Computed values

calcium aluminum antimonide CaAlSb [I4/mmm], at the lattice parameters of CaMgSb / MS-PBEl / density of states within about 0.2 eV of the Fermi level 0.519 states/eV per atom